With DFT (r2SCAN), we obtain for Ge3C (P3m1) a resistivity at 300 K of 54.6 μΩ cm.
Calculations on Al1 Ba1 Mg1 Pt2 (I-4m2) with DFT (PBEsol) yield a resistivity at 300 K of 15.6 μΩ cm.